Simulation summary

slab model of the orthorhombic Pbcn HfO2 (100) surface (free-standing, 6 cation layers), H2O adsorbed on both surfaces at 2 per 30 Å² each, indexed to lattice parameters 4.9, 5.7 and 5.2 Å | PBEsol on r²SCAN+rVV10 geometries (remark: the same calculation in r2SCAN+rVV10 missed its lab check) | surface energy per unit area (mean of both faces, relative to the crystal and free H2O at 0 K): -0.12 J/m2 | binding energy per adsorbed H2O relative to the pristine film (negative for favorable binding): -1.904 eV
a free-standing (112) film of 8 cation layers cut from tetragonal (P42/nmc) ZrO2, indexed on a 3.6 × 3.6 × 5.2 Å cell, with 1 × (O added as a peroxide) on each face per 37 Å² cell | LDA on r²SCAN+rVV10 geometries (remark: not checked against measurements) | surface energy per unit area (mean of both faces, relative to the crystal and free O2 at 0 K): 1.47 J/m2 | energy measured from the monoclinic (P21/c) bulk and a reservoir of free O2 at 0 K: 477.9 meV per cation | parent-crystal ΔE vs. bulk monoclinic (P21/c): 54.7 meV per cation | energy of the peroxide-bearing film minus that of the bare film and the O2 consumed, per added O: -0.764 eV | absolute vacuum-level difference between the two surfaces: 0.00 eV